| Crystal | Space group | System | Theory | Remark | Isotropic ²⁷Al hyperfine coupling a [MHz] | Axial ²⁷Al hyperfine coupling b (A∥ = a + 2b) [MHz] |
|---|---|---|---|---|---|---|
| alpha-aluminum(III) oxide | - | (Ge$_{Al}$ + H$_{i}$) complex, charge -1, spin 1/2, about C3 symmetry, nucleus: Al with 6 O at 1.80 to 1.99 Å, 3.83 Å from the atom with the most spin, mean of 3 alike | r2SCAN on HSE06 geometries | the isotropic part lacks core polarization | 3.95 | 0.56 |
| wurtzite aluminium nitride | - | (V$_{N}$ + H$_{i}$) complex, charge +1, spin 1/2, about C1 symmetry, nucleus: Al with 1 H at 1.76 Å and 3 N at 1.84 to 1.88 Å, 3.37 Å from the atom with the most spin | PBEsol on HSE06 geometries | this charge is never the stable one; the isotropic part lacks core polarization | 23.4 | 2.43 |
| diamond cubic Si | Fd-3m | Al on Si's site next to interstitial Fe, charge 0, spin 3/2, about Cs symmetry, nucleus: Al with 4 Si at 2.38 to 2.49 Å and 1 Fe at 2.46 Å, part of the defect, 2.46 Å from the atom with the most spin | PBEsol on HSE06 geometries | the isotropic part lacks core polarization | -4.91 | -1.66 |